The (001) surface of Te (I4/mmm) was studied in r2SCAN+D4, where its work function φ equals 5.34 eV. Measurements on Te (P3121) find a work function of 4.73 eV (thermal work function).